First-principles data

crystal, space group, case, functional, result
Hf1 O4 Zr1 (101) surface, I41md, "outermost layer 2 O, subsurface 2 O and HfZr3 and, on the other side, outermost layer 2 O, subsurface 2 O and Hf3Zr", r2SCAN meta-GGA, γ_avg 1.31 J/m²; height of occupied surface states above the valence-band maximum (VBM) 0.53 eV; mean direction-averaged surface stress (tensile positive) 4.8 N/m
Al1 Nb2 Zn3 (10-11) surface, R-3m, "outermost layer Nb, subsurface Zn and, on the other side, outermost layer Zn2Al, subsurface Nb", r2SCAN meta-GGA, γ_avg 2.09 J/m²; mean direction-averaged surface stress (tensile positive) 2.0 N/m
L12 VPd3 (110) surface, -, "outermost layer VPd, subsurface 2 Pd and, on the other side, outermost layer 2 Pd, subsurface VPd", r2SCAN meta-GGA, γ_avg 1.89 J/m²; mean direction-averaged surface stress (tensile positive) 1.4 N/m
O1 Sc3 Zr1 (100) surface, Cm, "outermost layer half a layer of O, subsurface Zr and, on the other side, outermost layer half a layer of O, subsurface Sc3Zr, O and Sc", r2SCAN meta-GGA, γ_avg 1.47 J/m²; mean direction-averaged surface stress (tensile positive) 0.2 N/m